r²SCAN+rVV10 run on vacuum-separated HfO₂ (112) slab containing 8 cation planes and constructed from the tetragonal structure (space group P42/nmc), hkl for a 3.6 × 3.6 × 5.2 Å cell, ε_biax = -3%, bare (remark: not checked against measurements; it may have no barrier to the lower form; only metastable) finished: mean bond length of O bound to 2 cations (at the surface) = 2.04 Å, mean Bader charge of O bound to 2 cations (at the surface) = -1.26 e, mean bond length of O bound to 3 cations (at the surface) = 2.12 Å, mean Bader charge of O bound to 3 cations (at the surface) = -1.30 e
r²SCAN+rVV10 run on free-standing (011) slab of polar orthorhombic (Pca21) ZrO₂ with 8 cation layers, slab at +3% equibiaxial strain, polar axis along [001], coverage of 1 OH⁻ (positive face) and 1 H⁺ (negative face) per 40 Å² (remark: not checked against measurements) finished: mean bond length of O bound to 2 cations (at the polarization's negative face) = 2.08 Å, mean Bader charge of O bound to 2 cations (at the polarization's negative face) = -1.32 e, mean bond length of O bound to 3 cations (at the polarization's negative face) = 2.15 Å, mean Bader charge of O bound to 3 cations (at the polarization's negative face) = -1.32 e, mean bond length of OH bound to 2 cations (at the polarization's negative face) = 2.24 Å, mean Bader charge of OH bound to 2 cations (at the polarization's negative face) = -0.72 e
r²SCAN+rVV10 run on free-standing (101) slab of polar orthorhombic (Pca21) Hf₀.₅Zr₀.₅O₂ with 8 cation layers, Ps along c, interleaved Hf and Zr atomic layers, nothing adsorbed (remark: not checked against measurements) finished: mean bond length of O bound to 2 cations (at the polarization's positive face) = 2.01 Å, mean Bader charge of O bound to 2 cations (at the polarization's positive face) = -1.25 e, mean bond length of O bound to 3 cations (at the polarization's positive face) = 2.14 Å, mean Bader charge of O bound to 3 cations (at the polarization's positive face) = -1.32 e
r²SCAN+rVV10 run on unsupported ultrathin film of rutile-phase TiO₂ (P42/mnm) consisting of 5 cation planes parallel to (101), clean surface (remark: not checked against measurements) finished: mean bond length of O bound to 2 cations (at the surface) = 1.84 Å, mean Bader charge of O bound to 2 cations (at the surface) = -1.10 e, mean bond length of O bound to 3 cations (at the surface) = 2.01 Å, mean Bader charge of O bound to 3 cations (at the surface) = -1.22 e